Calculated properties

additional S atom in a-MoN, in a single cell, at the maximum saddle of the easiest endless path, nearby N 1.91, Mo 2.31, Mo 2.33, Mo 2.33, Mo 2.61, Mo 2.90 Å, excluding zero-point vibrations by RPBE on rescaled r²SCAN geometries (remark: not checked against measurements; a most stable site has a host atom moved to another place, and a lower one may have been missed; for H in metallic glasses such barriers are mostly above the measured ones; a learned potential made the glass) -> activation energy for diffusion 3.19 eV